1. V2Al3 (C2/m), uniaxial strain ∥ [001]: -2%: revTPSS density of states within about 0.2 eV of the Fermi level 0.387 states/eV per atom
2. Ti2W3CN4 (P3m1): AM05 density of states within about 0.2 eV of the Fermi level 0.405 states/eV per atom
3. Ti3Mo2Cu (P4/mmm): PBEsol+SOC density of states within about 0.2 eV of the Fermi level 1.142 states/eV per atom
4. CoAlSi (F-43m): r²SCAN+rVV10 density of states within about 0.2 eV of the Fermi level 0.630 states/eV per atom, mean Fermi velocity 5.731 10⁵ m/s, Drude plasma energy (mean over directions) 6.827 eV, resistivity times mean free path, ρλ (mean over directions) 6.939 10⁻¹⁶ Ω m²
5. Zr2VFe3 (R-3m): PBEsol+SOC (remark: doubtful) density of states within about 0.2 eV of the Fermi level 1.080 states/eV per atom, largest orbital moment on one atom, in size 0.049 μB
6. MoRu5Al4 (P4/mmm): HSE06 density of states within about 0.2 eV of the Fermi level 0.539 states/eV per atom
7. Au5Sn (C2): PBEsol density of states within about 0.2 eV of the Fermi level 0.279 states/eV per atom
8. MgIr2Sn2 (P-3m1): HISS+SOC density of states within about 0.2 eV of the Fermi level 0.323 states/eV per atom
9. SrMn2Sb2 (P-3m1), +2% equibiaxial strain in (0001): r2SCAN (remark: not the ground state; doubtful: it relaxed to a cell whose proportions differ from the given one's by over 8%) density of states within about 0.2 eV of the Fermi level 0.181 states/eV per atom, spin polarisation near the Fermi level -56.88 %, largest spin moment on one atom 4.608 μB, energy relative to the unstrained cell 6.602 meV/atom, mean in-plane stress, positive in tension 1.760 GPa
10. ScZn2Ge (P4/mmm): HSE06 density of states within about 0.2 eV of the Fermi level 0.223 states/eV per atom, mean Fermi velocity 10.54 10⁵ m/s, shear modulus (Hill average) 59.40 GPa, Young's modulus (Hill average) 144.3 GPa, elastic constant C11 168.2 GPa, elastic constant C12 64.64 GPa
11. Ta2HfMoP4 (P3m1): LDA density of states within about 0.2 eV of the Fermi level 0.272 states/eV per atom
12. Pt2AuZn3 (P4/mmm), pressure: 3 GPa: PBEsol density of states within about 0.2 eV of the Fermi level 0.260 states/eV per atom
13. Ti2PdAgAl2 (P-6m2): PBEsol+SOC density of states within about 0.2 eV of the Fermi level 0.826 states/eV per atom
14. Ta4AlW5 (P4/mmm), +0.5% equibiaxial strain in (001): r2SCAN density of states within about 0.2 eV of the Fermi level 0.667 states/eV per atom, energy relative to the unstrained cell 0.865 meV/atom, mean in-plane stress, positive in tension 1.956 GPa
15. HfZr2S3Te3 (Cm): rVV10 density of states within about 0.2 eV of the Fermi level 0.188 states/eV per atom
16. LaGaAl (P-6m2): LDA density of states within about 0.2 eV of the Fermi level 0.608 states/eV per atom, mean Fermi velocity 4.347 10⁵ m/s, shear modulus (Hill average) 55.60 GPa, Young's modulus (Hill average) 133.2 GPa, elastic constant C11 164.7 GPa, elastic constant C12 41.59 GPa
17. LaCoIn5 (P4/mmm): HSE06 density of states within about 0.2 eV of the Fermi level 0.336 states/eV per atom
18. Co2Si (Fm-3m), +2% biaxial strain in the (001) plane: OFR2 density of states within about 0.2 eV of the Fermi level 1.378 states/eV per atom, mean Fermi velocity 3.062 10⁵ m/s, spin polarisation near the Fermi level -36.19 %, largest spin moment on one atom 0.236 μB, energy relative to the unstrained cell 8.192 meV/atom, mean in-plane stress, positive in tension 5.956 GPa
19. NbPt (Amm2), uniaxial strain ∥ [001]: +1%: SCAN+rVV10 density of states within about 0.2 eV of the Fermi level 0.818 states/eV per atom, energy relative to the unstrained cell 1.065 meV/atom, uniaxial stress, positive in tension 2.140 GPa
20. TiNi2Cu (I-4m2): r2SCAN density of states within about 0.2 eV of the Fermi level 0.346 states/eV per atom, mean Fermi velocity 4.431 10⁵ m/s, Drude plasma energy (mean over directions) 4.177 eV, Drude plasma energy (in the basal plane) 4.450 eV, resistivity times mean free path, ρλ (mean over directions) 13.87 10⁻¹⁶ Ω m², resistivity times mean free path, ρλ (in the basal plane) 12.54 10⁻¹⁶ Ω m²
21. LaLu2In3 (P4/mmm): PBEsol density of states within about 0.2 eV of the Fermi level 0.588 states/eV per atom, shear modulus (Hill average) 27.66 GPa, Young's modulus (Hill average) 72.34 GPa, elastic constant C11 73.89 GPa, elastic constant C12 56.82 GPa, elastic constant C13 54.63 GPa
22. Ga4BSb5 (R3m), fixed Al4BSb5 cell: PBEsol density of states within about 0.2 eV of the Fermi level 0.041 states/eV per atom
23. MgLaNi4 (F-43m): r2SCAN density of states within about 0.2 eV of the Fermi level 0.909 states/eV per atom, Drude plasma energy (mean over directions) 3.490 eV, resistivity times mean free path, ρλ (mean over directions) 12.56 10⁻¹⁶ Ω m²
24. TiTaCr4 (F-43m), -2% biaxial strain in the (110) plane: SCAN+rVV10 density of states within about 0.2 eV of the Fermi level 0.573 states/eV per atom, energy relative to the unstrained cell 12.15 meV/atom, mean in-plane stress, positive in tension -7.364 GPa
25. ZrMoSe3Te (P3m1), -1% biaxial strain in the (0001) plane: LDA density of states within about 0.2 eV of the Fermi level 0.441 states/eV per atom, energy relative to the unstrained cell 2.004 meV/atom, mean in-plane stress, positive in tension -1.238 GPa
26. PdAl (P2_13), under +1.5% shear between [110] and [001]: SCAN density of states within about 0.2 eV of the Fermi level 0.252 states/eV per atom
27. ScZr2N (Cmmm): r2SCAN density of states within about 0.2 eV of the Fermi level 0.708 states/eV per atom, mean Fermi velocity 3.784 10⁵ m/s, Drude plasma energy (mean over directions) 4.244 eV, resistivity times mean free path, ρλ (mean over directions) 11.98 10⁻¹⁶ Ω m²
28. NiCu3 (Pmmm): r2SCAN density of states within about 0.2 eV of the Fermi level 0.497 states/eV per atom, mean Fermi velocity 4.982 10⁵ m/s
29. Cu3Rh (P63/mmc): MS1 density of states within about 0.2 eV of the Fermi level 0.835 states/eV per atom
30. HfAg2In (Fm-3m): LDA+SOC density of states within about 0.2 eV of the Fermi level 0.374 states/eV per atom, mean Fermi velocity 6.695 10⁵ m/s
31. Nb2Au3 (Immm): vdW-DF2 density of states within about 0.2 eV of the Fermi level 0.740 states/eV per atom
32. BaCaZnMg (F-43m): vdW-DF-cx density of states within about 0.2 eV of the Fermi level 0.866 states/eV per atom, mean Fermi velocity 3.485 10⁵ m/s